DFT results

crystal & symmetry & functional & result \\
\hline
tetragonal Hf$_2$FeIr$_5$B$_2$ & No. 127 & r²SCAN & formation energy -0.76 eV per atom \\
rock salt NdTe & - & r²SCAN & density of Nd d states at the Fermi level 0.96 per eV per Nd atom \\
triclinic Tl$_3$HgTeO$_5$ & No. 2 & r²SCAN+rVV10 & density 9.33 g/cm³; energy above competing phases 22 meV/atom; cohesive energy 3.34 eV/atom \\
rhombohedral AgLuTe$_2$ & No. 166 & HSE06 & calculated least direct gap 2.53 eV \\
orthorhombic DyPo$_2$ & No. 63 & r²SCAN & volume 33.6 Å³ per atom \\
hexagonal Zr$_3$Co$_3$Ga$_3$H$_2$ & No. 189 & r²SCAN & volume 13.0 Å³ per atom \\
tetragonal BaRu$_2$Si$_2$ & No. 139 & r²SCAN & volume 20.7 Å³ per atom \\
monoclinic NbSiSeBr$_7$ & No. 5 & r²SCAN+rVV10 & volume 30.7 Å³ per atom \\